Computed values

1. an adlayer of EtCp on Rh(100), 1.82 nm² cell: rev-vdW-DF2 (remark: a forced packing, past saturation) φ (coverage 3.9 nm⁻²) 3.70 eV, mean atoms-in-molecules (Bader) net charge per adsorbate at 3.9 per square nanometre -0.30 e
2. hafnium disilicide in Cmcm, freestanding 1.48-nm-diameter nanowire oriented along the [100] direction, 39-atom Hf13Si26 repeat unit: PBEsol on rescaled r²SCAN geometries (remark: this method missed its lab check on elements' work functions; partly reconstructed from the ideal cut) WF 4.10 eV
3. an adlayer of atomic Cl on Al-terminated D023-ZrAl3(110), 1.47 nm² cell: rev-vdW-DF2 φ (coverage 9.5 nm⁻²) 5.06 eV, mean atoms-in-molecules (Bader) net charge per adsorbate at 9.5 per square nanometre -0.82 e, φ (coverage 10.2 nm⁻²) 4.87 eV, mean atoms-in-molecules (Bader) net charge per adsorbate at 10.2 per square nanometre -0.83 e